a model fitted to full electron-phonon transport (PBEsol, on bands fitted to HSE06's) gives Ge$_2$S$_3$ (Pnma) a peak directionally averaged thermoelectric power factor for holes, predicted by a model fit to full matrix elements of 5.3 μW/(cm K²).
DFT-r2SCAN predicts that Ta$_4$FeGa (P3m1) has a G of 59 GPa and a modulus of elasticity of 159 GPa.
r2SCAN+rVV10, for the best-conducting or the mean polarisation predicts that Tm3S4 (Cmmm) has a photon energy at which the interband ε$_2$ reaches 1 for the best-conducting or the mean polarization of 3.33 eV and a lowest plasmon resonance energy (max-conductivity or avg. polarization) of 1.72 eV.
ensemble Monte Carlo (on r2SCAN's valleys corrected by HSE06) predicts that AlSbO$_3$ (R$\bar{3}$) (remark: with couplings borrowed from higher states, still rising where the simulation ends) has a peak drift velocity v$_p$ of electrons of 1.088 10⁷ cm/s.